Calculated properties

Compound	Case	Method	Remark	Result
H-terminated Si0.5Ge0.5(100)-(2×1) (one H per dimer atom)	Cl atom (in AlCl2; bonded to Al; one of 2 alike) of the adsorbed product of the step Si-H* + AlCl3 → Si-AlCl2* + HCl, adsorbed at an areal density of 0.82/nm²	r2SCAN ΔSCF on r2SCAN+rVV10 geometries	not checked against measurements; one random arrangement of the alloy; the product may have lower forms	Cl 2p3/2 XPS chemical shift referenced to the Cl atom bonded to Al in the free AlCl3 molecule -2.23 eV; initial-state contribution to the Cl 2p3/2 core-level shift relative to Cl bonded to Al in gas-phase AlCl3 -0.55 eV; screening contribution to the Cl 2p3/2 binding energy shift with respect to Cl bound to Al in gaseous AlCl3 -1.68 eV
W(110) surface with a 1/2 ML (2×1) oxygen overlayer in threefold sites	Cl atom (in Cl3Ti; bonded to Ti, and to W of the surface) of the adsorbed product of the step TiCl4 → TiCl3* + Cl*, adsorbed at an areal density of 0.88/nm²	RPBE ΔSCF on r2SCAN+rVV10 geometries	not checked against measurements; the product may have lower forms	Cl 2p3/2 binding energy shift relative to Cl bonded to Ti in gas-phase TiCl4 (work function of the adsorbate-free surface added) -2.08 eV
clean Ta(110) surface	Cl atom (in AlCl2; bonded to Al, and to Ta of the surface) of the adsorbed product of the step AlCl3 → AlCl2* + Cl*, adsorbed at an areal density of 0.81/nm²	r2SCAN ΔSCF on r2SCAN+rVV10 geometries	not checked against measurements; the product may have lower forms	Cl 2p3/2 binding energy shift relative to Cl bonded to Al in gas-phase AlCl3 (work function of the adsorbate-free surface added) -2.57 eV; Cl 2p3/2 BE shift, initial-state part (adsorbate-free surface WF added, reference: Cl bonded to Al in gas-phase AlCl3) 0.62 eV; electronic relaxation part of the work-function-corrected chlorine 2p3/2 XPS shift vs. Cl attached to Al in AlCl3 vapour (Φ of the adsorbate-free surface added) -3.19 eV
clean a-InGaZnO4 slab	Cl atom (bonded to Ta, and to Zn of the surface) of intact adsorbed TaCl5, adsorbed at an areal density of 0.86/nm²	HSE06 ΔSCF on r2SCAN+rVV10 geometries	not checked against measurements; one small patch, and a learned potential made the glass; partly dissociated, with a bond stretched by over 18%; a bond of the surface opens	Cl 2p3/2 core-electron binding-energy shift relative to molecular TaCl5 in the gas phase, Cl bound to Ta, mean over 5 atoms -0.92 eV
Ge(100)(2×1) with 0.5 ML OH and 0.5 ML H paired on each dimer, with OH confined to one side of the row	Cl atom (in Cl3Hf; bonded to Hf; one of 3 alike) of reacted HfCl4 (split into Cl3HHfO (with OH from the slab, on O) and Cl (on Ge)), adsorbed at an areal density of 0.78/nm²	r2SCAN ΔSCF on r2SCAN+rVV10 geometries	not checked against measurements; other products may be lower	Cl 2p3/2 XPS chemical shift referenced to the Cl atom bonded to Hf in the free HfCl4 molecule -2.47 eV; initial-state contribution to the Cl 2p3/2 core-level shift relative to Cl bonded to Hf in gas-phase HfCl4 -1.29 eV; screening contribution to the Cl 2p3/2 binding energy shift with respect to Cl bound to Hf in gaseous HfCl4 -1.18 eV
bare Co(0001)	Cl atom (bonded to 3 Co of the surface) of reacted WOCl4 (split into Cl3OW (on Co) and Cl (on Co)), coverage 1.19 per nm²	PBEsol ΔSCF on r2SCAN+rVV10 geometries	not checked against measurements; other products may be lower	Cl 2p3/2 binding energy shift relative to Cl bonded to W in gas-phase WOCl4 (work function of the adsorbate-free surface added) -2.23 eV
clean NiSi(010) (Pnma setting, b the shortest axis)	Cl atom (bonded to P, and to Ni of the surface; one of 2 alike) of intact adsorbed PCl3, adsorbed at an areal density of 0.89/nm²	r2SCAN ΔSCF on r2SCAN+rVV10 geometries	not checked against measurements; the thin slab distorts; the surface is metastable, as it has a lower form; at best metastable, as a reacted form is lower	Cl 2p3/2 binding energy shift relative to Cl bonded to P in gas-phase PCl3 (work function of the adsorbate-free surface added) -3.32 eV; Cl 2p3/2 BE shift, initial-state part (adsorbate-free surface WF added, reference: Cl bonded to P in gas-phase PCl3) -0.50 eV; electronic relaxation part of the work-function-corrected chlorine 2p3/2 XPS shift vs. Cl attached to P in PCl3 vapour (Φ of the adsorbate-free surface added) -2.82 eV
hydroxylated rutile SnO2(110), with 4.7 terminal OH and 4.7 bridging OH per nm²	Cl atom (in Cl3Ti; bonded to Ti; accepting 2 H bonds from O) of the adsorbed product of the step O-H* + TiCl4 → O-TiCl3* + HCl, coverage 0.78 per nm²	HSE06 ΔSCF on r2SCAN+rVV10 geometries	not checked against measurements; the product may have lower forms	Cl 2p3/2 XPS chemical shift referenced to the Cl atom bonded to Ti in the free TiCl4 molecule -2.26 eV
α-Al2O3(1-102) after hydroxylation, with 4.1 OH/nm² in terminal and 4.1 OH/nm² in bridging positions	Cl atom (bonded to Al of the surface; accepting 2 H bonds from O) of reacted SiCl4 (split into Cl3Si (on O) and Cl (on Al)), adsorbed at an areal density of 0.82/nm²	r2SCAN ΔSCF on r2SCAN+rVV10 geometries	not checked against measurements; other products may be lower	Cl 2p3/2 XPS chemical shift referenced to the Cl atom bonded to Si in the free SiCl4 molecule -2.77 eV; initial-state contribution to the Cl 2p3/2 core-level shift relative to Cl bonded to Si in gas-phase SiCl4 -1.65 eV; screening contribution to the Cl 2p3/2 binding energy shift with respect to Cl bound to Si in gaseous SiCl4 -1.12 eV
pristine anatase TiO2(101)	Cl atom (bonded to Si, and to Ti of the surface) of intact adsorbed Si2Cl6, adsorbed at an areal density of 0.86/nm²	r2SCAN ΔSCF on r2SCAN+rVV10 geometries	not checked against measurements; at best metastable, as a reacted form is lower	Cl 2p3/2 XPS chemical shift referenced to the Cl atom bonded to Si in the free Si2Cl6 molecule -0.49 eV; initial-state contribution to the Cl 2p3/2 core-level shift relative to Cl bonded to Si in gas-phase Si2Cl6 0.72 eV; screening contribution to the Cl 2p3/2 binding energy shift with respect to Cl bound to Si in gaseous Si2Cl6 -1.21 eV
clean Pt(111) surface	Cl atom (in Cl3MoO; bonded to Mo, and to Pt of the surface; one of 2 alike) of the adsorbed product of the step MoOCl4 → MoOCl3* + Cl*, adsorbed at an areal density of 0.94/nm²	RPBE ΔSCF on r2SCAN+rVV10 geometries	not checked against measurements; the program warned about the relaxation's electronic state; the product may have lower forms	Cl 2p3/2 binding energy shift relative to Cl bonded to Mo in gas-phase MoOCl4 (work function of the adsorbate-free surface added) -1.99 eV
clean Mo(110) surface	Cl atom (in Cl2W; bonded to W, and to 3 Mo of the surface) of reacted WCl6 (split into Cl2W (on Mo) and 4 × Cl (on Mo)), adsorbed at an areal density of 0.89/nm²	r2SCAN ΔSCF on r2SCAN+rVV10 geometries	not checked against measurements; other products may be lower	Cl 2p3/2 binding energy shift relative to Cl bonded to W in gas-phase WCl6 (work function of the adsorbate-free surface added) -1.22 eV; Cl 2p3/2 BE shift, initial-state part (adsorbate-free surface WF added, reference: Cl bonded to W in gas-phase WCl6) 1.11 eV; electronic relaxation part of the work-function-corrected chlorine 2p3/2 XPS shift vs. Cl attached to W in WCl6 vapour (Φ of the adsorbate-free surface added) -2.33 eV
Si(100)(2×1) with 0.5 ML OH and 0.5 ML H paired on each dimer, with OH confined to one side of the row	Cl atom (in Cl2P; bonded to P; one of 2 alike) of reacted PCl3 (split into Cl2P (on Si) and Cl (on Si)), adsorbed at an areal density of 0.85/nm²	HSE06 ΔSCF on r2SCAN+rVV10 geometries	not checked against measurements; the surface is metastable, as it has a lower form; other products may be lower	Cl 2p3/2 XPS chemical shift referenced to the Cl atom bonded to P in the free PCl3 molecule -2.32 eV
clean Cu(111) surface	Cl atom (in Cl3Mo; bonded to Mo, and to Cu of the surface; one of 2 alike) of the adsorbed product of the step MoCl4* → MoCl3* + Cl* (earlier: MoCl5 dissociates at its bond to Cl), adsorbed at an areal density of 1.14/nm²	PBEsol ΔSCF on r2SCAN+rVV10 geometries	not checked against measurements; the product may have lower forms	Cl 2p3/2 binding energy shift relative to Cl bonded to H in gas-phase HCl (work function of the adsorbate-free surface added) -3.94 eV
bare AlN(10-10)	Cl atom (in Cl3Ti; bonded to Ti, and to Al of the surface; Cl-Ti 2.49 Å, Cl-surface Al 2.27 Å) of the adsorbed product of the step TiCl4 → TiCl3* + Cl*, coverage 1.08 per nm²	HSE06 ΔSCF on r2SCAN+rVV10 geometries	not checked against measurements; the product may have lower forms	Cl 2p3/2 XPS chemical shift referenced to the Cl atom bonded to Ti in the free TiCl4 molecule -1.15 eV
HfO2(-111) (monoclinic, clean surface)	Cl atom (bonded to Al, and to Hf of the surface; one of 2 alike) of intact adsorbed AlCl3, adsorbed at an areal density of 0.76/nm²	r2SCAN ΔSCF on r2SCAN+rVV10 geometries	not checked against measurements	Cl 2p3/2 XPS chemical shift referenced to the Cl atom bonded to Al in the free AlCl3 molecule -1.88 eV; initial-state contribution to the Cl 2p3/2 core-level shift relative to Cl bonded to Al in gas-phase AlCl3 -0.47 eV; screening contribution to the Cl 2p3/2 binding energy shift with respect to Cl bound to Al in gaseous AlCl3 -1.41 eV
bare wurtzite ZnO(10-10)	Cl atom (in ClF2; bonded to 2 F, and to O of the surface) of reacted ClF3 (split into ClF2 (on O and Zn) and F (on Zn)), coverage 0.75 per nm²	HSE06 ΔSCF on r2SCAN+rVV10 geometries	not checked against measurements; other products may be lower; less sure, as electrons probably drifted into a level that the hole pulls down; functionals disagree widely	Cl 2p3/2 binding energy shift relative to Cl bonded to 3 F in gas-phase ClF3 -3.72 eV
clean Ir(111) surface	Cl atom (bonded to 3 Ir of the surface) of the adsorbed product of the step MoCl4* → MoCl3* + Cl* (earlier: MoCl5 dissociates at its bond to Cl), adsorbed at an areal density of 0.98/nm²	RPBE ΔSCF on r2SCAN+rVV10 geometries	not checked against measurements; the product may have lower forms	Cl 2p3/2 binding energy shift relative to Cl bonded to H in gas-phase HCl (work function of the adsorbate-free surface added) -3.31 eV
monoclinic ZrO2(-111) hydroxylated to 4.5 bridged OH groups/nm²	Cl atom (in Cl2Hf; bonded to Hf) of the adsorbed product of the step O-H* + O-HfCl3* → (O)2HfCl2* + HCl (earlier: HfCl4 binds at O-H and loses Cl as HCl), adsorbed at an areal density of 0.75/nm²	r2SCAN ΔSCF on r2SCAN+rVV10 geometries	not checked against measurements; the product may have lower forms	Cl 2p3/2 XPS chemical shift referenced to the Cl atom bonded to Hf in the free HfCl4 molecule -3.37 eV; initial-state contribution to the Cl 2p3/2 core-level shift relative to Cl bonded to Hf in gas-phase HfCl4 -2.43 eV; screening contribution to the Cl 2p3/2 binding energy shift with respect to Cl bound to Hf in gaseous HfCl4 -0.94 eV
bare Au(111)	Cl atom (bonded to 3 Au of the surface) of the adsorbed product of the step SiH2Cl2 → SiH2Cl* + Cl*, coverage 0.86 per nm²	r2SCAN ΔSCF on r2SCAN+rVV10 geometries	not checked against measurements; the real surface's full reconstruction is left out; the product may have lower forms	Cl 2p3/2 binding energy shift relative to Cl bonded to Si in gas-phase SiH2Cl2 (work function of the adsorbate-free surface added) -3.86 eV; Cl 2p3/2 BE shift, initial-state part (adsorbate-free surface WF added, reference: Cl bonded to Si in gas-phase SiH2Cl2) -0.09 eV; electronic relaxation part of the work-function-corrected chlorine 2p3/2 XPS shift vs. Cl attached to Si in SiH2Cl2 vapour (Φ of the adsorbate-free surface added) -3.77 eV
hydroxylated hexagonal La2O3(0001), with 10.0 OH per nm²	Cl atom (in AlClHO; bonded to Al; accepting an H bond from O) of the adsorbed product of the step O-AlCl2* + H2O → O-AlCl(OH)* + HCl (earlier: AlCl3 monomer binds at O-H and loses Cl as HCl), coverage 0.83 per nm²	HSE06 ΔSCF on r2SCAN+rVV10 geometries	not checked against measurements; one of several forms of this termination; the surface is metastable, as it has a lower form; the product may have lower forms; a little less sure, as it converged slowly	Cl 2p3/2 XPS chemical shift referenced to the Cl atom bonded to Al in the free AlCl3 molecule -3.44 eV
α-quartz-type SiO2(10-10) with a vicinal silanol density of 7.6 per nm²	Cl atom (bonded to Hf; 2.3 Å above the adsorbate-free surface's top heavy atom; one of 3 alike) of intact adsorbed HfCl4, adsorbed at an areal density of 0.76/nm²	r2SCAN ΔSCF on r2SCAN+rVV10 geometries	not checked against measurements	Cl 2p3/2 XPS chemical shift referenced to the Cl atom bonded to Hf in the free HfCl4 molecule -1.17 eV; initial-state contribution to the Cl 2p3/2 core-level shift relative to Cl bonded to Hf in gas-phase HfCl4 -0.44 eV; screening contribution to the Cl 2p3/2 binding energy shift with respect to Cl bound to Hf in gaseous HfCl4 -0.73 eV
clean Rh(111) surface	Cl atom (in Cl2MoO; bonded to Mo) of reacted MoOCl4 (split into Cl2MoO (on Rh) and 2 × Cl (on Rh)), adsorbed at an areal density of 1.01/nm²	PBEsol ΔSCF on r2SCAN+rVV10 geometries	not checked against measurements; other products may be lower	Cl 2p3/2 binding energy shift relative to Cl bonded to Mo in gas-phase MoOCl4 (work function of the adsorbate-free surface added) -2.26 eV
clean Pd(111) surface	Cl atom (in Cl3Si; bonded to Si; one of 2 alike) of reacted SiCl4 (split into Cl3Si (on Pd) and Cl (on Pd)), adsorbed at an areal density of 0.95/nm²	PBEsol ΔSCF on r2SCAN+rVV10 geometries	not checked against measurements; other products may be lower	Cl 2p3/2 binding energy shift relative to Cl bonded to Si in gas-phase SiCl4 (work function of the adsorbate-free surface added) -3.01 eV